Simulation summary

PdNi3F8 [R-3, #148] by PBE+U => largest spin moment on one atom 1.840 μB
SrMn2B2O6 [I-42m, #121] by PBE+U => largest spin moment on one atom 4.590 μB
MnCoAs [P4/nmm, #129], +2% isotropic strain within the (001) plane by AM05 => largest spin moment on one atom 3.069 μB
Li4CuNiO4 [Aea2, #41] by PBE+U => largest spin moment on one atom 1.920 μB